DFT-r2SCAN gives NbInSb (Fddd, No. 70) an ε_2 at 0.5 eV excluding the intraband (Drude) term of 36, an ε_2 at 0.75 eV excluding the intraband (Drude) term of 29, an ε_2 at 1 eV excluding the intraband (Drude) term of 26, an ε_2 at 1.25 eV excluding the intraband (Drude) term of 23, an ε_2 at 1.5 eV excluding the intraband (Drude) term of 18 and an ε_2 at 2 eV excluding the intraband (Drude) term of 25. DFT-r2SCAN predicts that La₃Ni₂Pd₂Si₄ (Immm, No. 71) has a magnitude of e²qQ/h at the Pd site of 41.5 MHz and a frequency of the uppermost Pd NQR line of 12.0 MHz. DFT-r2SCAN predicts that LiScCr₂O₈ (I4̄m2, No. 119) has an E_above_hull of 10 meV/atom, a cohesive energy of 5.25 eV atom⁻¹ and a mass per unit volume of 3.42 g/cc. r2SCAN+rVV10 predicts that KNa2AuS2 (Pnnm) has an average Bader volume of K of 20.4 Å3, an average Bader volume of Na of 9.8 Å3, an average Bader volume of Au of 33.6 Å3 and an average Bader volume of S of 33.7 Å3.